We ran r2SCAN on the (20-1) surface of Cr2VS4 (space group C2/m) (ending in S over Cr, from the bulk band edges) and found that its electron affinity is 4.6 eV.
When a tellurium antisite on the indium site (Te_In) in In2 O6 Te1 (space group P321, trigonal) (Wyckoff position 3f (0.71, 0, 0.5), growth conditions most favorable for the defect) is calculated with r²SCAN with HSE06 band edges (remark: further charges may be stable), the formation energy (EF = Eg/2) is -0.96 eV.
When the molybdenum-vacancy pair (Mo_W–Vac_W) in 2H-WS2 is calculated with r2SCAN, the (1-/0) level relative to the valence band maximum is 0.03 eV and the (2-/1-) level relative to the valence band maximum is 0.61 eV.
We ran r2SCAN on the (0001) facet of Ag3 Bi1 Ca4 (space group R-3m, rhombohedral) (outermost layer Ag, subsurface Ca) and found that its work function φ is 3.3 eV.
When the (110) facet of Au2 Ba1 O4 (space group I4_1/a, tetragonal) (outermost layer half a plane of Au, subsurface O, from the bulk band edges) is calculated with r2SCAN, the ionization potential (IP) is 5.4 eV.
When Cl vacancy in PrErH2Cl4 (space group P-6m2) (site 2h at 1/3 2/3 0.37) is calculated with r²SCAN+rVV10 with HSE06 band edges (remark: further charges may be stable), the no. of unpaired electrons for defect charge +1 is 0.00, the no. of unpaired electrons for defect charge 0 is 1 and the no. of unpaired electrons for defect charge -1 is 0.00.
When N on O's site in Li2ScIO6 (space group R3) (site 9b at 0.01 0.38 0.45) is calculated with HSE06, the (0/1+) level relative to the valence band maximum is 1.64 eV, the (0/1+) level's depth below the conduction band minimum is 3.03 eV, the (1-/0) level relative to the valence band maximum is 2.75 eV and the (1-/0) level's depth below the conduction band minimum is 1.91 eV.
When the (1-11) facet of C16H12NiO12 (space group P-1, triclinic) (outermost layer H2O (out of H2O2), subsurface half a plane of H, O (out of H2O2) and H2O, from the bulk band edges) is calculated with r²SCAN+rVV10, the ionization potential (IP) is 5.7 eV.